Task: estimate the r²SCAN-D4//ωB97X-D3(BJ) result for the gas-phase dissociative ionization e⁻ + PH(iPr) → PH + iPr⁺ + 2 e⁻ (remark: not checked against measurements).
Answer: 0 K thermochemical threshold energy 9.87 eV

Q: What does ωB97M-V//ωB97X-D3(BJ) give for the gas-phase ion-pair formation e⁻ + AlH3(thf) → AlH2(thf)⁺ + H⁻ + e⁻ (thf: tetrahydrofuran) (remark: not checked against measurements)?
A: The 0 K thermochemical threshold energy is 7.90 eV.

Q: What does r²SCAN-D4//ωB97X-D3(BJ) give for the gas-phase dissociative ionization e⁻ + GeH3(SiMe3) → GeH2(SiMe3) + H⁺ + 2 e⁻ (remark: not checked against measurements)?
A: The 0 K thermochemical threshold energy is 16.93 eV.

Task: estimate the ωB97M-V//ωB97X-D3(BJ) result for electron-impact polar dissociation of Ta(SH) gas to SH⁻ + Ta⁺ (remark: not checked against measurements; a ground state's spin is unsure; an atom's spin-orbit lowering may be too small).
Answer: 0 K thermochemical threshold energy 8.64 eV